DFT results

formula & theory & remark & static dielectric constant \\
\hline
amorphous GeAsSeS (atomic ratio Ge:As:Se:S = 40:13:23:24) & r2SCAN & a learned potential made the glass & 13.507 \\
amorphous La59Hf41 oxide & r2SCAN & a learned potential made the glass & 23.376 \\
amorphous In34.4Sn2.7Si2O60.9 & r2SCAN & a learned potential made the glass & 14.544 \\
amorphous Sn27.3Mg5.8Zn3.3O63.6 & r2SCAN & a learned potential made the glass & 13.945 \\
amorphous GeSeS (atomic ratio Ge:Se:S = 28:37:35) & r2SCAN & a learned potential made the glass & 6.602 \\
amorphous Al–La–Hf–O–N (19.1 at.% Al, 12.5 at.% La, 10 at.% Hf, 40.9 at.% O and 17.5 at.% N) & r2SCAN & a learned potential made the glass & 18.625 \\
amorphous Ge22Se66S7Te5 & r2SCAN & a learned potential made the glass & 8.154 \\
amorphous Si76Al24 oxynitride with 57% N & r2SCAN & a learned potential made the glass & 7.089 \\
amorphous Ba20.2Zn14.3Si10.3O55.2 & r2SCAN & a learned potential made the glass & 13.489 \\
amorphous GeSe (atomic ratio Ge:Se = 31:69) & r2SCAN & a learned potential made the glass & 8.205 \\